Formula; Case; Functional; Shortest chlorine–hafnium distance, from the molecule to the surface [angstrom]; Shortest oxygen–hafnium distance, from the molecule to the surface [angstrom]; Shortest distance from the molecule's Mo to an inhibitor's S [angstrom]; Precursor Mo height relative to the top of the undisturbed layer (highest heavy atom) [angstrom]; q_Bader of the adsorbed molecule [e]
OH-terminated monoclinic HfO2(-111) (2.3 terminal and 2.3 bridging OH nm⁻²); "MoO2Cl2 adsorbed on a full inhibitor layer of butanethiol (bound by BuSH + OH* → C4H9S* + H2O; 3.8 per nm²), less one molecule per cell,, cell footprint 1.31 nm²"; r2SCAN+rVV10; 2.82; 2.18; 2.43; -3.4; -0.40